Formula, Space group, System, Functional, Result
purple plague (AuAl2), Fm-3m, "neutral vacant gold site, 24-atom supercell, Au-rich conditions", GGA-PBEsol, formation energy 3.07 eV
HfTiH4, R-3m, "substitutional zirconium on the hafnium site, 25% Zr doping", GGA-PBE, lattice constant a 3.304 Å; lattice constant c 15.43 Å; mean distance from the doped site to its 8 nearest neighbours 2.043 Å; change in volume per atom 0.755 %